DFT results

| crystal | symmetry | case | method | remark | result |
|---|---|---|---|---|---|
| monoclinic Ba<sub>2</sub>TiO<sub>4</sub> | - | La substitutional on Ba (LaBa), atomic position 4e: 0.03, -0.0, 0.3 | r2SCAN with HSE06 band edges | - | emission width at 300 K (hole capture at charge 0) 0.74 eV |
| monoclinic Ba<sub>2</sub>V<sub>2</sub>Te<sub>2</sub>O<sub>11</sub> | No. 11 | (100) face, top layer O (out of VO), then O, V (out of VO) and O | r2SCAN meta-GGA | - | surface energy 0.5 J/m² |
| tetragonal EuCuGa<sub>3</sub> | No. 107 | - | r2SCAN meta-GGA | - | energy of formation -0.5 eV per atom |
| triclinic ordered Hf<sub>0.75</sub>Zr<sub>0.25</sub>O<sub>2</sub> | No. 1 | (10-1) face, top layer 2 O, then O and Hf, from the bulk band edges | r2SCAN meta-GGA | - | ionization potential 6.3 eV |
| orthorhombic BaMgRhIn<sub>3</sub> | No. 51 | neutral missing Mg atom (VMg), in the magnesium-rich limit | r2SCAN meta-GGA | - | defect formation energy 1.8 eV |
| Ca5Sn2As6 | Pbam | Li on Ca's site, site 4g at 0.12 0.24 0 | DD-RSH-CAM | - | transition level above valence band (0/-1) 0.01 eV; transition level below conduction band (0/-1) 0.82 eV |
| tetragonal Cu<sub>2</sub>MoSe<sub>4</sub> | No. 111 | Br substitutional on Se (BrSe), at the allowed chemical potentials that minimize its formation energy | r2SCAN+rVV10 with HSE06 band edges | further charges may be stable | formation energy with Fermi level in mid gap 1.45 eV |
| baddeleyite-type HfO<sub>2</sub> | - | Sr-Mg pair (SrHf–MgHf) | PBE0 | the host may rearrange around Mg_Hf–Sr_Hf(-2) | binding energy (positive if they attract) (Mg_Hf(0) + Sr_Hf(-2) → Mg_Hf–Sr_Hf(-2)) 1.33 eV |